Computed values

## VMoP2 [Pmm2], 3:3 superlattice
DFT (r2SCAN) results
cell volume per atom: 14 Å³/atom

## LaScCu2O2Te2 [P4mm]
DFT (r2SCAN) results
remark: without LO-TO splitting
highest phonon wavenumber at q = 0 (without LO–TO splitting): 451 cm⁻¹

## CuSi [Immm], at 7.5 GPa
r²SCAN+rVV10 results
remark: doubtful
average band velocity magnitude at EF: 8.439 10⁵ m/s

## SrPbO3 [I4/mcm]
DFT-PBEsol results
remark: doubtful: the gap is so narrow that the bands may be inverted
hole effective mass (harmonic mean over directions): 0.605 mₑ

## CoIr3Pt8 [C2/m]
DFT (r2SCAN) results
remark: doubtful
B0: 283 GPa

## Mg3Sc2Os [P4/mmm]
DFT (r2SCAN) results
cell volume per atom: 21 Å³/atom

## PdInSn [P6_3mc]
DFT (r2SCAN) results
crystallographic density Dx: 8.418 g/cm^3
nearest-neighbor distance averaged over all atoms: 2.740 Å
cell parameter a: 4.396 Å
cell length c: 8.013 Å
avg. NN distance at the Pd site (7 neighbors): 2.764 Å

## Pd4Cu3 [R3]
DFT (r2SCAN) results
softest optical mode frequency at q = 0 (negative if unstable): 104.8 cm⁻¹

## hafnon (hafnium silicate)
DSH results
computed lowest direct bandgap: 9.115 eV

## Ti3TaIn2 [P4/mmm], at 7.5 GPa
LDA (VWN) results
D(E) averaged from about 0.2 eV below to about 0.2 eV above EF: 0.696 states/eV per atom

## MgIr2In [P4/mmm]
TPSS results
formation enthalpy: -0.2 eV per atom

## α-KrF2 [I4/mmm], at 6 GPa
LDA (VWN) results
computed bandgap energy: 2.9 eV

## Al5AsSb4 [I-4], at 1.5 GPa
HLE17 results
computed lowest direct bandgap: 1.869 eV

## YZnGa [P6_3mc], at 12 GPa
PET-OMAD-S (machine-learned potential) results
remark: without LO-TO splitting
highest phonon wavenumber at q = 0 (without LO–TO splitting): 257 cm⁻¹

## Hf2SnSe6 [P-3m1], ε_biax = +1% in the (0001) plane
PET-MAD-S 1.6+D3(BJ) (machine-learned potential) results
cell volume per atom: 26 Å³/atom

## stannite-type Cu2HgSiTe4, ε_biax = +3% in the (110) plane
DFT-PBEsol results
softest optical mode frequency at q = 0 (negative if unstable): 35.74 cm⁻¹

## LiNbO3 [P4mm]
SCAN results
strong-absorption onset (α = 10 μm⁻¹): 4.013 eV
589 nm reflectivity: 14.96 %
RI at 589 nm: 2.262
extinction coefficient k at 589 nm: 0.000
RI at 193 nm: 1.301
extinction coefficient k at 193 nm: 1.479
observed: LiNbO3 (R3c): refractive index 2.23

## LaGa6 [P4/mmm]
PET-MAD-S 1.6 (machine-learned potential) results
softest optical mode frequency at q = 0 (negative if unstable): -42.55 cm⁻¹

## Ti4Bi2Sb5As [Amm2], +1.2% biaxial strain in the (010) plane
DFT (r2SCAN) results
computed bandgap energy: 0.0 eV

## InAl4PSb4 [I-4]
BEEF-vdW results
cell volume per atom: 29 Å³/atom

## LuScInF7 [Amm2]
r²SCAN+rVV10 results
formation enthalpy: -3.8 eV per atom

## ZnV2O6 (zinc metavanadate) [C2], +3.6% shear deformation between [010] and [001]
DFT-PBEsol results
remark: doubtful
longest Zn–X distance (X = first-shell neighbor): 1.957 Å

## AgHgInSe3 [Cm]
DFT-PBEsol results
remark: doubtful: two programs disagree under PBEsol
κl,avg (300 K): 0.900 W/m·K
average κL at 300 K (isotopically pure): 0.901 W/m·K

## Ir3PtSn8 [Pm-3m]
DFT-PBEsol results
B0: 127 GPa

## InGa2AlP4 [R3m]
PET-MAD-S 1.6 (machine-learned potential) results
formation enthalpy: -0.5 eV per atom

## rock-salt indium monotelluride
DFT (r2SCAN) results
cell parameter a: 6.232 Å
crystallographic density Dx: 6.654 g/cm^3
nearest-neighbor distance averaged over all atoms: 3.116 Å
observed: a = 6.154 Å (NaCl type, metastable, retained from high pressure, X-ray powder diffraction); InTe (tetragonal, I4/mcm): density 6.29 g/cm³

## CuPN2 [I-42d]
r²SCAN+D3(BJ) results
softest optical mode frequency at q = 0 (negative if unstable): 120.5 cm⁻¹
relative permittivity εr (electronic contribution, averaged over directions): 6.072
long-wavelength refractive index n∞ averaged over polarisation directions: 2.464
birefringence n∥ − n⊥ relative to the optic axis: -0.031

## CaIn3 [Pm-3m]
DFT-PBEsol results
B0: 43 GPa

## Ca4Au2SbP [P2/m], in the unit cell of Ca4Au2AsP
DFT (r2SCAN) results
remark: without LO-TO splitting
highest phonon wavenumber at q = 0 (without LO–TO splitting): 269 cm⁻¹

## Na3H2At [I4/mmm], ε_biax = +1% in the (001) plane
MS-PBEl results
computed lowest direct bandgap: 3.931 eV

## Ir4Ga3Al [P4/mmm]
hybrid DFT (HSE06) results
formation enthalpy: -0.7 eV per atom

## Li2SiF6 (lithium hexafluorosilicate) [P-31m]
vdW-DF2 results
formation enthalpy: -3.3 eV per atom
observed: Li2SiF6 (P321): formation enthalpy -688.1 kcal/mol, or -3.315 eV/atom (298 K)